Simulation summary

[HSE06+D3] ordered Hf0.2Zr0.8Se2 in C2/m, ultrathin sheet, number of layers: 1: IP = 6.15 eV
[PBEsol+D3(BJ)] Br2Cl2MgRb2 (001) in I4/mmm, 8.4 Å slab: IP = 5.97 eV
[DFT-PBEsol] BeCsF3 (100) in P212121, 4.8 Å slab: IP = 7.37 eV
[DFT (LDA)] KNaSe2Zn, (001)-oriented film, ca. 8 Å thick, in the ordered crystal's own setting, outermost Se sites occupied by Te: IP = 4.93 eV